[DFT (PBEsol)] MoN₂Zr in P6̄m2, neutral zirconium vacancy (VZr), 36-atom supercell, referenced to the pure elements: defect formation energy = 1.61 eV
[DFT (PBEsol)] S₃Se₅Sn₄ in Cm, neutral selenium vacancy (VSe) (site 1 of 3), 24-atom supercell, referenced to the pure elements: defect formation energy = 1.10 eV
[DFT (PBEsol)] AuLiS in Fddd, neutral native lithium interstitial (Liᵢ), 24-atom supercell, referenced to the pure elements (remark: doubtful: it includes the strain energy of another functional's geometry): defect formation energy = 0.02 eV
[DFT (PBEsol)] CN₄Zr₅ in R3̄m, neutral zirconium vacancy (VZr) (site 3 of 3), 30-atom supercell, referenced to the pure elements: defect formation energy = 5.92 eV
[DFT (PBE)] niobium iron antimonide (NbFeSb) in F4̄3m, neutral iron vacancy (VFe), 24-atom supercell, referenced to the pure elements: defect formation energy = 2.84 eV
[DFT-LDA] Al₂SSe, neutral sulfur vacancy (VS) in a sheet, 36-atom supercell, referenced to the pure elements (remark: doubtful: it includes the strain energy of another functional's geometry): defect formation energy = 3.83 eV
[SevenNet-0 (machine-learned potential)] BaCuF₄ in Cmc2₁, neutral barium vacancy (VBa), 24-atom supercell, referenced to the pure elements: defect formation energy = 9.60 eV
[optB88-vdW] Mg₈S₄Se₃Te in P3m1, neutral native sulfur interstitial (Sᵢ), 48-atom supercell, referenced to the pure elements (remark: doubtful: it includes the strain energy of another functional's geometry): defect formation energy = 0.85 eV